Simulation summary

HSE06 hybrid DFT predicts that the Y2RuNi(110) surface (Fm-3m) (slab thickness = 9.5 Å) has a work function of 3.38 eV. r²SCAN+D3(BJ) gives a sheet of Nb3SBr7 (P3m1) (3 layers) (remark: doubtful) a work function of 6.15 eV. r2SCAN meta-GGA gives the IrAgGe2(100) surface (Pmn21) (slab thickness = 5.5 Å) a work function of 4.39 eV. DFT-LDA gives a two-dimensional (2D) nanosheet of Hf2S2SeTe (Pm) (1L nanosheet) (remark: doubtful) a work function of 5.31 eV. HISS gives the triiron aluminide(100) surface (I4/mmm) (slab thickness = 8.0 Å) (remark: doubtful: the run may have ended in a false, metastable or unconverged electronic or spin state) a work function of 4.56 eV. HISS predicts that the AgInZrTe3(010) surface (P21/m) (slab thickness = 6.1 Å) has a work function of 5.14 eV. DFT (PBEsol) predicts that the Ca4IrCu(001) surface (C2/c) (slab thickness = 10.6 Å) has a work function of 2.75 eV. r2SCAN meta-GGA predicts that the Ca2Pd2Bi(100) surface (C2/c) (slab thickness = 19.4 Å) has a work function of 2.85 eV.